Computed values

r2SCAN run on wurtzite Al0.75Sc0.25N with Mg on 2.08% of the cation sites and Si on 2.08% of the cation sites, stress-free, one quasi-random Al34Sc12SiMgN48 cell, lowest unconstrained path found for polarization reversal in 48 formula units (remark: not checked against measurements) finished: energy barrier to polarisation reversal, ΔEb = 72.6 meV per formula unit